Simulation summary

Pt$_3$Te$_2$ (space group Cmcm, orthorhombic) was studied in r2SCAN meta-GGA, where its formation enthalpy equals -0.07 eV per atom.
Zr$_2$UN$_3$ (space group C2/m, monoclinic) was studied in r2SCAN meta-GGA, where its K$_0$ equals 228 GPa.
Within r2SCAN meta-GGA, Mg5CdO6 (space group C2/m) is found to have a calculated density of 4.56 g/cc, a formation energy ΔE$_{cp}$ relative to the most competing phases of 55 meV atom⁻¹ and an E$_{coh}$ per atom of 4.85 eV per atom.
Within r2SCAN meta-GGA, Tl$_4$Y$_{10}$C$_3$ (space group I4/mmm, tetragonal) is found to have a Wulff shape elongation of 1, a Wulff shape flatness of 1.89, a Wulff area fraction of the main facet family of 47 %, an average surface energy γ$_{avg}$ of the Wulff particle of 0.85 J/m², a formation energy at a particle size of 5 nm of -0.380 eV per atom and a sphericity (Wulff construction) of 0.82.
Within r²SCANh, C2 Ce2 Pb1 (space group C2/c) is found to have a calculated density of 7.48 g/cc and a formation energy ΔE$_{cp}$ relative to the most competing phases of 41 meV atom⁻¹.
Ca3Bi4 (space group Cmcm) was studied in r²SCAN+rVV10, where its modulus of rigidity equals 14 GPa and its Young modulus equals 39 GPa.
Au on In's site in InAlP2 (space group P-4m2) was studied in r²SCAN, against HSE06's band edges, where its donor depth below E$_c$ equals 1.91 eV, its acceptor ionisation energy (E$_A$ − E$_V$) equals 0.74 eV, its ionization energy of the deepest defect level, measured from the nearer band edge equals 0.93 eV, its photon energy ħω_max at the maximum of the defect emission band equals 1.20 eV and its classical energy barrier to non-radiative capture at the defect equals 2.62 eV.
Er3NiGaS7 (space group P63) was studied in r²SCAN+rVV10 (remark: 4f moments left out), where its net magnetic moment μ equals 0.00 μ_B/atom.
ZnGeTeO6 (space group P321) was studied in DD-r²SCANH with spin-orbit coupling, where its calculated E$_{gap}$ equals 4.92 eV.
the Pd$_{15}$MoLa$_{16}$Sb$_{32}$ (101) surface (space group I-42m, tetragonal) was studied in r²SCAN+rVV10, where its surface energy γ equals 1.02 J/m².
Nb$_4$Bi$_5$KO$_{18}$ (space group Cm, monoclinic) was studied in HSE06 hybrid DFT, where its calculated minimum vertical gap between the valence and conduction bands equals 4.05 eV.
Within r2SCAN meta-GGA, Y$_3$C (space group Immm, orthorhombic) is found to have a calculated density of 4.44 g/cc, a formation energy ΔE$_{cp}$ relative to the most competing phases of 50 meV atom⁻¹, an E$_{coh}$ per atom of 5.26 eV per atom and a DOS at the Fermi level of 0.64 per eV per atom.
A neutral vacant N site in Zr$_4$ZnN$_3$ (space group P6$_3$/mmc, hexagonal) (N-rich conditions) was studied in r2SCAN meta-GGA, where its ΔE$_f$ equals 3.56 eV.
Within r²SCAN+rVV10, interstitial He in Y5SnTe5 (space group C2/m) is found to have an interstitial helium binding energy of -0.19 eV, a change in cell volume induced by one extra helium atom of 3.5 Å3 and a difference in total cell magnetic moment (with minus without one interstitial He atom) of 0.00 Bohr magnetons.
Within r2SCAN meta-GGA, the Zr$_6$ON (01-12) surface (space group R-3, rhombohedral) is found to have a surface energy γ of 1.95 J/m².
The (11-1) surface of Zr8C2N3 (space group C2/m) was studied in r2SCAN meta-GGA, where its E$_{vac}$ − E$_F$ equals 3.32 eV.
the Ir$_2$CoTe$_6$ (20-1) surface (space group C2/m, monoclinic) was studied in r2SCAN meta-GGA, where its E$_{vac}$ − E$_F$ equals 4.95 eV.
Within r²SCAN+rVV10, RhZn$_3$Cd$_8$Te$_{12}$ (space group P1, triclinic) is found to have a modulus of rigidity of 16 GPa and a Young modulus of 44 GPa.
Within r²SCAN+rVV10, Ti$_4$Ca$_4$O$_{11}$ (space group P1, triclinic) (remark: the magnetic order is undecided) is found to have a net magnetic moment μ of 0.10 μ_B/atom.
In$_2$NbTi$_3$N$_2$ (space group P3m1, trigonal) was studied in DFT-LDA, where its calculated density equals 7.35 g/cc, its formation energy ΔE$_{cp}$ relative to the most competing phases equals 17 meV atom⁻¹ and its DOS at the Fermi level equals 0.56 per eV per atom.
A neutral vacant Br site in CsAsBr$_4$ (space group C2/m, monoclinic) (Br-rich conditions) was studied in r²SCAN+rVV10, where its ΔE$_f$ equals 1.68 eV.
Within HSEsol, Sn$_7$Mg$_8$BAs$_{16}$ (space group I-4, tetragonal) is found to have a calculated E$_{gap}$ of 0.00 eV.
Within r2SCAN meta-GGA, Ti3Cu2 (space group I4/mmm) is found to have a calculated density of 6.10 g/cc, a formation energy ΔE$_{cp}$ relative to the most competing phases of 56 meV atom⁻¹, an E$_{coh}$ per atom of 4.44 eV per atom and a DOS at the Fermi level of 1.11 per eV per atom.
the W$_8$Nb (211) surface (space group I4/mmm, tetragonal) was studied in r2SCAN meta-GGA, where its E$_{vac}$ − E$_F$ equals 4.39 eV.